Calculated properties

orthorhombic AlMoNi (space group Imma, orthorhombic) by r²SCAN+rVV10 → DOS within ~0.2 eV of EF 0.530 states/eV per atom
rhombohedral As₂Ga₂In₃P₃ (space group R3m, rhombohedral) by PBEsol → formation energy -0.22 eV per atom
tetragonal Ag₂Cu₃Ta (space group P4mm, tetragonal) by r²SCAN → volume per atom 14.5 Å³/atom
tetragonal Al₅Pt₄Rh (space group P4/mmm, tetragonal) by PET-OMat-S (machine-learned potential) (remark: without LO-TO splitting) → highest-frequency Γ mode without LO–TO splitting 347 cm-1
tetragonal CaInZn (space group I4/mmm, tetragonal) by HSE06 → DOS within ~0.2 eV of EF 0.383 states/eV per atom
tetragonal AuO₂Y₂ (space group I4/mmm, tetragonal) by LDA → calculated electronic band gap 0.00 eV
Ba2MgS2Br2 (space group I4/mmm), +1% biaxial strain in the (100) plane by r²SCAN+D3(BJ) → calculated minimum direct band gap 3.246 eV
triclinic Ag₄S₅Se₃Si₂Zn₂ (space group P1, triclinic), ε_[100] = +4.5%, uniaxial by r²SCAN (remark: without LO-TO splitting) → highest-frequency Γ mode without LO–TO splitting 498 cm-1
cubic AgCr₄NiSe₈ (space group F-43m, cubic) by LDA (remark: doubtful) → magnetic moment per atom 0.67 Bohr magnetons per atom
orthorhombic Al₄As₄GaP (space group Imm2, orthorhombic), external pressure of 3 GPa by r²SCAN → longest center-to-vertex distance in the Ga coordination polyhedron 2.427 Å, volume change -3.509 %
rhombohedral Al₂GaLu₂N₅ (space group R-3m, rhombohedral), ε_[1-100] = -3.6%, uniaxial by HSE06 → calculated electronic band gap 2.04 eV
tetragonal Al₂GaN₄Sc (space group P-42m, tetragonal), ε_[001] = -4.5%, uniaxial by r²SCAN → mean lateral strain ε_lat 1.817 %
rhombohedral S₂Se₃Zn₅ (space group R-3m, rhombohedral) by SevenNet-0 (machine-learned potential) → lowest zone-centre optic mode frequency (negative when imaginary) -70.16 cm-1
orthorhombic CaH₅KNa₂ (space group Immm, orthorhombic) by AM05 → average electron effective mass 0.66 m_0
rhombohedral Al₂Mg₃O₆ (space group R3m, rhombohedral) by r²SCAN+D3(BJ)-ATM → mean clamped-ion dielectric constant 2.944, n_avg (long-wavelength limit, mean over directions) 1.716, optical anisotropy Δn (ne − no) -0.022
cubic AsBa₂O₆Sc (space group Fm-3m, cubic) by PBEsol → VRH shear modulus G 104.1 GPa, aggregate Young's modulus Y (VRH) 256.6 GPa, C11 279.4 GPa, C12 100.3 GPa, C44 115.1 GPa